DFT results

## FrCsPb2F6 in Fm-3m, -0.8% biaxial strain in the (111) plane
r²SCAN results
wavenumber of the lowest-lying optical phonon at the Brillouin zone centre (negative if imaginary): -71.41 1/cm

## CaYSeS in R3m, +1.2% [0001]/[1-100] shear strain
MACE-MPA-0 (machine-learned potential) results
wavenumber of the lowest-lying optical phonon at the Brillouin zone centre (negative if imaginary): 128.1 1/cm

## ZnNi2In in P4/mmm
r²SCAN results
wavenumber of the lowest-lying optical phonon at the Brillouin zone centre (negative if imaginary): 117.4 1/cm

## HfSn2S4Se2 in Cm, +2.4% biaxial strain in the (001) plane, other dimensions held
rVV10 results
wavenumber of the lowest-lying optical phonon at the Brillouin zone centre (negative if imaginary): 41.12 1/cm